DFT results

DFT (r2SCAN) predicts that Cu$_{2}$Sb$_{2}$Th in P-3m1, trigonal has a heat of formation of -0.47 eV atom⁻¹.
PET-OMat-S (machine-learned potential) gives Cs3RbSn4Bi4 in Cm a volume per atom of 44.7 Å^3/atom.
hybrid DFT (HSE06) gives Al$_{2}$As$_{3}$Na$_{2}$ in P2$_{1}$/c, monoclinic ((010) in-plane biaxial strain of +2.4%, no out-of-plane cell relaxation) a mean NN distance of 2.626 angstrom, a min. Al–1NN distance of 2.456 angstrom and a largest Al–ligand distance in the first coordination shell of 2.584 angstrom.
MACE-MPA-0 (machine-learned potential) predicts that K6O2ClBr in Cmmm has a Hill shear modulus of 10.21 GPa, a Hill-averaged Young's modulus of 26.40 GPa, a Hill-averaged Poisson ratio of 0.293, a longitudinal wave velocity of the polycrystalline aggregate of 3.956 km s⁻¹, a S-wave velocity of the polycrystalline material of 2.141 km s⁻¹ and a Debye temperature from elastic constants of 232.9 K.
DFT (LDA) gives Ca2PI in P3m1 a hole eff. mass (directional harmonic avg.) of 1.070 m_0, an elastic stiffness c11 of 64.32 GPa, an elastic stiffness c12 of 21.98 GPa, an elastic stiffness c13 of 22.79 GPa and an elastic stiffness c33 of 77.86 GPa.
DFT (PBEsol) predicts that Ca$_{6}$In$_{2}$O in Fm-3m, cubic ((110)-plane biaxial strain: -1%) has a DOS near E$_{F}$ (about ±0.2 eV) of 1.062 states/eV per atom, a total energy per atom referenced to zero strain of 1.464 meV atom⁻¹ and a mean in-plane normal stress in the tension-positive convention of -0.802 GPa.
SCAN gives HfInV$_{2}$ in P4/mmm, tetragonal (using the HfZr$_{2}$In cell parameters) a DOS near E$_{F}$ (about ±0.2 eV) of 0.846 states/eV per atom, a DOS spin polarization near E$_{F}$ of -48.28 % and a largest atomic spin magnetic moment of 2.058 Bohr magnetons.
hybrid DFT (HSE06) predicts that Ca4Zr3O10 in I4/mmm has a calculated band gap of 4.72 eV.
SCAN predicts that CInN$_{2}$Ti$_{4}$ in P-6m2, hexagonal has a DOS near E$_{F}$ (about ±0.2 eV) of 0.433 states/eV per atom.
evGW0@PBEsol gives Bi$_{2}$O$_{6}$Sr in P-31m, trigonal (uniaxial [11-20] strain of +3%, laterally clamped) a strong-absorption onset (α = 10 μm⁻¹) of 3.380 eV, a reflectance (589 nm) of 12.62 %, an index of refraction at 589 nm of 2.102, an imaginary refractive index (589 nm) of 0.000, an index of refraction at 193 nm of 1.959 and an imaginary refractive index (193 nm) of 0.620.
DFT (r2SCAN) gives AsCuLiRb in P2$_{1}$/m, monoclinic ((001)-plane biaxial strain: +1%) an average electron effective mass of 0.34 m_0.
HSEsol predicts that BGaN$_{2}$ in Aem2, orthorhombic has a calculated band gap of 3.83 eV.